Simulation summary

Formula; Space group; System; Method; Remark; Result
a-InGaZnO (In:Ga:Zn = 5:1:3); -; "O atom (neighbours Ga at 1.86 Å (which has 4 O), In at 2.11 Å (5 O), In at 2.29 Å (5 O), In at 2.53 Å (6 O); 2.48 Å from the defect) at interstitial H (charge -1; as H on metal; nearest metals Zn at 1.7 Å, In at 1.9 Å, Zn at 2.5 Å, Ga at 2.9 Å and In at 3.2 Å)"; r2SCAN ΔSCF; "not checked against measurements; a learned potential made the glass; usually not the lowest form at this charge; without the cell's charged background, about 0.2 eV higher per unit of positive charge"; O 1s XPS binding energy shift vs. the mean over O atoms in the defect-free film 0.24 eV
monoclinic HfO2; P21/c; Ba on Hf's site next to Ba on Hf's site, charge 0, on the O site with 3 Hf at 2.04 to 2.14 Å, atom: O with 1 O at 1.46 Å, 2 Hf at 2.04 to 2.64 Å and 2 Ba at 2.59 to 2.65 Å, part of the defect; HSE06 ΔSCF on r2SCAN geometries; such values missed their lab check; O 1s BE shift referenced to the mean over O sites in the pristine host 2.52 eV
Si(001)–Al2O3 interface; -; "O atom (bonded to 3 Al at 1.82 to 2.15 Å; 4.8 Å from the defect's centre; 6.5 Å into the amorphous Al2O3 from the interface) at an O vacancy (charge 0; 3.8 Å into the amorphous Al2O3 from the interface) in a stack"; PBEsol ΔSCF on HSE06 geometries; "atoms' shifts narrowly missed their lab check; one small model of the interface; includes a wider rearrangement of the stack; not converged with the cell's size"; "ΔEB(O 1s) referenced to the average line position inside the a-Al2O3 layer without the defect 0.49 eV; O 1s ΔBE (initial-state part, ref. mean BE inside a-Al2O3 without the defect) 0.87 eV"
amorphous gallium zinc oxide with an atomic Ga:Zn ratio of 1:2; -; "O atom (neighbours Ga at 1.83 Å (which has 4 O), Zn at 1.88 Å (4 O), Zn at 1.92 Å (4 O); 3.75 Å from the defect) at an O vacancy (charge +2; the missing O was bonded to 1 Ga and 2 Zn; nearest metals Zn at 2.4 Å, Ga at 2.4 Å, Zn at 3.0 Å, Zn at 3.2 Å and Zn at 3.5 Å)"; HSE06 ΔSCF on r2SCAN geometries; "not checked against measurements; a learned potential made the glass; without the cell's charged background, about 0.2 eV higher per unit of positive charge"; O 1s XPS binding energy shift vs. the mean over O atoms in the defect-free film -0.52 eV